Calculated properties

- ordered LiTa₀.₅Nb₀.₅S₃ (No. 146): r2SCAN meta-GGA mean electron effective mass 0.54 m_e